Simulation summary

Q: What does HSE12s give for Ga2RuHf6 [P-62m, hexagonal]?
A: The electronic DOS in a window of about ±0.4 eV centered on the Fermi energy is 0.781 states/eV per atom.

Q: What does HSE03 give for IrTa [Pmma, orthorhombic]?
A: The electronic DOS in a window of about ±0.4 eV centered on the Fermi energy is 0.660 states/eV per atom.

Task: estimate the r2SCAN+rVV10 result for a neutral vacant gallium site (Va(Ga)) (14-fold site) in Ga3Rh4Cr [R-3m, rhombohedral] (supercell of 32 atoms).
Answer: electronic DOS in a window of about ±0.4 eV centered on the Fermi energy 0.452 states/eV per atom, spin polarization ratio near the Fermi energy 54.72 %, net μ_spin per cell 12.05 μB and maximum local spin moment 2.945 μB

Task: estimate the DFT (PBEsol) result for N substituting for C (next to 6 Ti) in TaNb4Ti2C7 [R-3m] (4.76% N).
Answer: electronic DOS in a window of about ±0.4 eV centered on the Fermi energy 0.325 states/eV per atom

Q: What does HSE06 hybrid DFT give for W2TiSi2C5 [R3m]?
A: The electronic DOS in a window of about ±0.4 eV centered on the Fermi energy is 0.274 states/eV per atom.

Task: estimate the rVV10 result for TaHfS2Se2 [Cm, monoclinic].
Answer: electronic DOS in a window of about ±0.4 eV centered on the Fermi energy 0.353 states/eV per atom

Task: estimate the HSE03 result for NiTi3 [Imm2, orthorhombic].
Answer: electronic DOS in a window of about ±0.4 eV centered on the Fermi energy 0.846 states/eV per atom

Task: estimate the AM05 result for a neutral vacant zirconium site (Va(Zr)) (site 1 of 2) in GaZr2N [R3m, rhombohedral] (supercell of 28 atoms).
Answer: electronic DOS in a window of about ±0.4 eV centered on the Fermi energy 0.420 states/eV per atom

Task: estimate the HSE06 hybrid DFT result for a neutral nickel-on-titanium antisite (Ni(Ti)) in Al16Ni7Ti6 [Fm-3m, cubic] (supercell of 29 atoms).
Answer: electronic DOS in a window of about ±0.4 eV centered on the Fermi energy 0.306 states/eV per atom

Task: estimate the MS-B86bl result for a neutral Fe vacancy in FeNbF6 [Fm-3m] (32-atom cell).
Answer: electronic DOS in a window of about ±0.4 eV centered on the Fermi energy 0.323 states/eV per atom, spin polarization ratio near the Fermi energy -99.91 %, net μ_spin per cell 10 μB and maximum local spin moment 3.743 μB

Task: estimate the DFT (PBEsol) result for a neutral vacant aluminum site (Va(Al)) (12-fold site) in Al4CuNi [P-3m1, trigonal] (supercell of 24 atoms).
Answer: electronic DOS in a window of about ±0.4 eV centered on the Fermi energy 0.399 states/eV per atom

Task: estimate the DFT (PBEsol) result for a neutral Zr vacancy in ZrMnPt2 [P4/mmm] (32-atom cell).
Answer: electronic DOS in a window of about ±0.4 eV centered on the Fermi energy 0.597 states/eV per atom, spin polarization ratio near the Fermi energy -61.02 %, net μ_spin per cell 26.2 μB and maximum local spin moment 3.483 μB